Simulation summary

| Crystal | Theory | Remark | Specific resistance [fΩ m²] | Mean electron reflection probability (incident from the (552) grain) [%] | Mean electron reflection probability (incident from the (-1-12) grain) [%] | Landauer conductance per area [×10¹⁵ S/m²] |
|---|---|---|---|---|---|---|
| Σ9(552)/(-1-12)[1-10] asymmetric tilt GB in fcc Ir | r²SCAN + Landauer transport | this method missed its lab check | 0.602 | 54.3 | 54.7 | 0.9049 |